Simulation summary

When a Pd atom (bonded to 4 O) of gaseous bis(hexafluoroacetylacetonato)palladium (Pd(hfac)2) (molecule in vacuo) is calculated with r2SCAN+rVV10, the Pd–O bond length is 1.98 Å.